DFT results

OH/H-terminated Si0.5Ge0.5(100) (OH on Si and H on Ge in each dimer, alternating sides of the row), etch step (*Ge)2(*GeH)Si(OH) + HBr(g) → (*Ge)(*GeH)SiBr(OH) + *GeH (HBr breaking the Si-Ge back bond), attack on the 2.39 Å bond of the Si with pre-reaction bonds to O (1.66 Å) and Ge (2.39, 2.39, 2.46 Å), in a cell of 1.22 nm² by transition-state theory on rev-vdW-DF2//r2SCAN+rVV10 (remark: r2SCAN+rVV10 missed its lab check on barriers; one random arrangement of the alloy) => log10 of the reaction rate per free site in s⁻¹ from the gas phase at 1 Torr and 25 °C -2.5, log10 of the reaction rate per free site in s⁻¹ from the gas phase at 1 Torr and 250 °C -0.6, log10 of the reaction rate per free site in s⁻¹ from the gas phase at 1 Torr and 600 °C 0.6, log10 of the elementary-step rate constant in s⁻¹ from the adsorbed state at T = 25 °C 0.7, log10 of the elementary-step rate constant in s⁻¹ from the adsorbed state at T = 250 °C 5.8, log10 of the elementary-step rate constant in s⁻¹ from the adsorbed state at T = 600 °C 8.5
m-ZrO2, N replacing O (N_O), O site in a shell of 3 Zr, mean radius 2.09 Å, charge states +2 and +1 with net moments of 1 μB and 0 μB respectively, the +2 state being metastable by HISS (remark: one charge is never the lowest (negative U); the host also self-traps holes; such barriers missed their lab check, and real ones can be far lower) => classical h⁺ capture barrier (CCD curve crossing, q_initial = +1) 0.12 eV, Marcus barrier for hole capture in charge state +1 0.11 eV
H diffusion along the Σ3 (110) twist grain boundary in bcc Mo by RPBE (remark: the same calculation in r2SCAN missed its lab check) => H_i migration barrier, [1-12] direction 0.41 eV, H_i migration barrier, [1-1-1] direction 0.42 eV
8-cation-layer CeO2(110) slab (fluorite, Fm-3m) in vacuum, 2 HCl adsorbed on each surface per 42 Å² cell by r2SCAN+rVV10 (remark: not checked against measurements) => in-plane surface stress τ in the direction of the 5.43 Å cell vector (positive in tension) -1.18 N/m, transverse surface stress (90° to the 5.43 Å cell axis, tensile > 0) 0.70 N/m, magnitude of the surface shear stress along the 5.43 Å cell edge 0.03 N/m
InGaZnO4 in P2/m, N on O's site next to interstitial H, with its cations ordered, on the O site with 2 Ga + 2 Zn neighbours at a mean 2.03 Å, net spin 1 μB at charge +1 and 0 μB at charge 0, in a metastable form at charge 0 by HSE06 + one-dimensional multiphonon theory (remark: one charge is never the lowest (negative U); the pair isn't bound at some charges; near or past the s-wave limit, so it only shows fast capture; depends on where the coupling is taken; such values missed their lab check badly, and real capture can be far faster) => direct multiphonon-emission cross section for valence-band hole capture at 300 K, q = 0 1.8e-14 cm², direct multiphonon-emission cross section for valence-band hole capture at 150 K, q = 0 1.9e-14 cm², direct multiphonon-emission cross section for valence-band hole capture at 450 K, q = 0 1.8e-14 cm², hole trapping coefficient at 300 K via direct multiphonon emission, trap charge state 0 prior to capture 1.5e-07 cm³/s, apparent activation energy E_σ for hole capture at charge 0, from the cross-section near 300 K 0.00 eV
initially clean Ir(100) after adsorption of 0.9 Br atoms per nm², lateral cell area of 1.18 nm² by r2SCAN+rVV10 (remark: from a provisional projection) => ICOHP_avg,before of retained Ir–Ir back bonds for surface Ir that ends up bonded to 1 added Br -1.62 eV, bond-averaged ICOHP for intact back bonds from surface Ir with 1 added Br to neighboring Ir, after modification -1.52 eV
a free-standing (101) film of 5 cation layers cut from tetragonal (P42/nmc) HfO2, indexed on a 3.6 × 3.6 × 5.2 Å cell, with 3 NH3 taken up on each face per 45 Å² cell by r2SCAN on r2SCAN+rVV10 geometries (remark: not checked against measurements; the bare film is only metastable; it may have no barrier to the lower form; only metastable) => mean NH3 uptake energy per molecule, relative to the adsorbate-free film (negative if downhill) -0.946 eV
aqueous scission of the Si-Si bond in Si(OH)2-Si by F⁻ together with NH4⁺ on the edge of a 10-atom silicon cage terminated with H, a cluster model of Si (100), 3 additional explicit water molecules, 1 M preassociated etchant, associative pathway by LC-ωPBE-D3(BJ)/SMD//B3LYP-D4 (remark: this method missed its lab check) => ΔG‡(25 °C, largest rise from reactants or any earlier minimum) 51.2 kJ/mol, log₁₀(k_TST/s⁻¹) per bond (25 °C, [preassociated etchant] = 1 M) 3.8
wurtzite GaN in P63mc, interstitial Rh, charge +2, spin 1/2, about Cs symmetry, nucleus: Ga with 4 N at 1.94 Å, 4.19 Å from the atom with the most spin by PBEsol on HSE06 geometries => ⁶⁹Ga quadrupolar coupling constant C_Q 12.0 MHz, local spin population from Voronoi analysis 0.029 electrons
rutile SnO2, Rh replacing Sn (Rh_Sn), charge +1, spin 1, about D2h symmetry, nucleus: Sn with 6 O at 2.06 to 2.08 Å, 5.87 Å from the atom with the most spin, mean of 4 alike by DD-PBE0 on HSE06 geometries (remark: the isotropic part lacks core polarization) => isotropic ¹¹⁹Sn hyperfine coupling constant A_iso 4.43 MHz, anisotropic ¹¹⁹Sn hyperfine coupling constant b (A∥ = a + 2b) -0.37 MHz
non-crystalline Ga2O3, O atom (bonded to 4 Ga; to 3 Ga without the defect; 1.74 Å from the defect) at an O vacancy (charge +2; the missing O was bonded to 3 Ga; nearest metals Ga at 1.8 Å, Ga at 2.1 Å, Ga at 2.4 Å, Ga at 2.8 Å and Ga at 3.3 Å) by LAK on r2SCAN geometries (remark: such values missed their lab check; a learned potential made the glass; the structure isn't a minimum in HSE06; includes a lasting rearrangement of the glass) => NQCC C_Q for ¹⁷O 3.18 MHz
GaAs, Te–As defect pair (Te_As–As_Ga), charge 0, spin 1/2, about C3v symmetry, nucleus: As with 3 Ga at 2.44 to 2.45 Å and 1 As at 2.51 Å, 2.51 Å from the atom with the most spin, mean of 3 alike by PBEsol on HSE06 geometries => quadrupole coupling constant e²qQ/h of ⁷⁵As 59.6 MHz, local spin population from Voronoi analysis 0.077 electrons